DFT results

When Au$_{2}$GaTe$_{3}$ (Cc, No. 9) is calculated with HSE06, the calculated band gap is 0.0 eV. When Sr$_{2}$MgP$_{2}$ (Cmc2$_{1}$, No. 36) is calculated with rMGGAC, the calculated band gap is 1.9 eV. When the (11-20) surface of MgNi4P2 (R-3m) (5.6 Å film) is calculated with HSE06, the calculated band gap is 0.0 eV. We ran LDA on ZrNbO$_{4}$(110) (I4$_{1}$md, No. 109) (9.6 Å thin film) and found that its calculated band gap is 0.2 eV. We ran HSE06 on K$_{2}$VCl$_{3}$F(010) (Immm, No. 71) (7.3 Å thin film) (remark: not the ground state) and found that its calculated band gap is 2.8 eV. When a (100)-oriented film of NiAu$_{2}$In (t$_{film}$ ≈ 8 Å, surface ∥ parent {110}_tet, Al replacing the outermost In) is calculated with HSEsol, the calculated band gap is 0.0 eV. When Hf$_{2}$PtS$_{2}$Te$_{4}$ (Cm, No. 8) is calculated with HSE06+D3(BJ), the calculated band gap is 0.6 eV. When MgZnSe$_{2}$(110) (Pna2$_{1}$, No. 33) (10.7 Å thin film) is calculated with PBEsol, the calculated band gap is 1.9 eV. When CsLiI2 (P4/nmm) is calculated with PBEsol, the calculated band gap is 3.5 eV. We ran HSE06 on Ta$_{2}$MoCo$_{9}$(0001) (P-3m1, No. 164) (18.6 Å thin film) and found that its calculated band gap is 0.0 eV. We ran GW (G0W0 from r²SCAN) on CoPTe(100) (Pca2$_{1}$, No. 29) (5.8 Å thin film) and found that its calculated band gap is 0.6 eV. When MgZrO$_{3}$ (I4/mcm, No. 140) is calculated with r2SCAN, the calculated band gap is 2.7 eV.